Computed values

compound & symmetry & case & theory & remark & isotropic part of the zinc-67 hyperfine coupling [MHz] & b(⁶⁷Zn) (hyperfine convention A∥ = a + 2b) [MHz] \\
\hline
β-Ga2O3 & C2/m & Cl on O's site next to Zn on Ga's site, charge +1, spin 1/2, on the Ga site with 4 O at a mean 1.84 Å and the O site with 3 Ga at a mean 1.91 Å, about C1 symmetry, nucleus: Zn with 3 O at 1.84 to 1.93 Å and 1 Cl at 2.31 Å, part of the defect, 1.93 Å from the atom with the most spin & r²SCAN on HSE06 geometries & the isotropic part lacks core polarization & -13.0 & -1.20 \\
wurtzite zinc oxide & P6$_{3}$mc & Na-for-Zn substitution next to a Na-for-Zn substitution, charge -1, spin 1/2, about Cs symmetry, nucleus: Zn with 4 O at 1.94 to 1.98 Å, 1.98 Å from the atom with the most spin, mean of 2 alike & r²SCAN on HSE06 geometries & the isotropic part lacks core polarization & -17.9 & -2.14 \\
wurtzite aluminum nitride & - & Zn-for-Al substitution, charge +1, spin 1, about Cs symmetry, nucleus: Zn with 4 N at 1.92 to 2.15 Å, part of the defect, 2.12 Å from the atom with the most spin & HSE06 hybrid DFT & the isotropic part lacks core polarization & -68.8 & -2.17 \\